HSE run on zinc-blende ZnS (space group F-43m), Li on Zn's site finished: distance between Li and its nearest neighbor S in the +1 charge state = 2.24 Å, magnitude of the Li displacement from its lattice site for defect charge +1 = 0.57 Å, distance between Li and its nearest neighbor S in the -1 charge state = 2.33 Å, magnitude of the Li displacement from its lattice site for defect charge -1 = 0.04 Å